Calculated properties

PBE+rVV10L run on WAs2 [I4/mmm] (remark: doubtful: it includes the strain energy of another functional's geometry) finished: formation energy from the elements = 0.22 eV/atom
DFT-PBE run on Mn3Fe3Sn2N2 [P-4m2] (remark: doubtful) finished: formation energy from the elements = -0.08 eV/atom
DFT-PBEsol run on rhombohedral LaAlO3, +1% axial strain in the [0001] direction (remark: without LO-TO splitting) finished: top zone-centre optical mode = 749 1/cm
DFT-PBE run on HfAu [Pm-3m], with the lattice vectors of HfCu finished: average DOS within approximately ±0.2 eV of the Fermi level = 1.042 states/eV per atom, average band velocity magnitude at EF = 4.653 10⁵ m/s, elastic stiffness c11 = 261.0 GPa, elastic stiffness c12 = 273.3 GPa, elastic stiffness c44 = 69.84 GPa